Q: What does PBEsol give for rhombohedral CaGeTe<sub>2</sub> [R-3m] (pressurized to 1 GPa)?
A: The computed bandgap energy is 1.52 eV.

Task: estimate the B3PW91 result for h-BN [P63/mmc] (+3.6% uniaxial strain along [1-100]).
Answer: computed bandgap energy 5.62 eV
Experiment gives unstrained BN (hexagonal, P63/mmc) a band gap of 6.4 eV (approximate).

Q: What does HSE06 give for orthorhombic InNbO<sub>4</sub> [Pnc2]?
A: The computed bandgap energy is 4.89 eV.

Task: estimate the HSE06 result for monoclinic RbKO<sub>6</sub> [C2/m].
Answer: computed bandgap energy 0.00 eV

Q: What does evGW0@r2SCAN give for triclinic CsRbHOCl [P1] (+1.5% (001) biaxial strain)?
A: The computed bandgap energy is 6.02 eV.

Task: estimate the r2SCAN+SOC result for HfThCl8 [I-4m2].
Answer: computed bandgap energy 3.69 eV

Task: estimate the HSE06 result for half-Heusler ScPtSb (biaxially strained by -3% in the (110) plane, cell otherwise fixed).
Answer: computed bandgap energy 0.89 eV

Q: What does evGW0@r2SCAN give for cubic Sr<sub>2</sub>LaFeO<sub>6</sub> [Fm-3m] (at the lattice parameters of Ba<sub>2</sub>LaFeO<sub>6</sub>)?
A: The computed bandgap energy is 2.60 eV.

Task: estimate the DD-r2SCANH result for rhombohedral InAl<sub>3</sub>N<sub>4</sub> [R3m] (+2.4% (0001) biaxial strain).
Answer: computed bandgap energy 3.07 eV

Task: estimate the HSE06 result for CaIn2O4 [Cmcm].
Answer: computed bandgap energy 3.18 eV
As measured, CaIn2O4 (Pnma) has a band gap of 3.2 eV (powder, approximate, RuO2-loaded photocatalyst).

Q: What does GW (G₀W₀@r2SCAN) give for CuAl2AsTe2 [I-4m2]?
A: The computed bandgap energy is 1.56 eV.

Task: estimate the HISS result for LaAuZn2Sn [I4mm].
Answer: computed bandgap energy 0.00 eV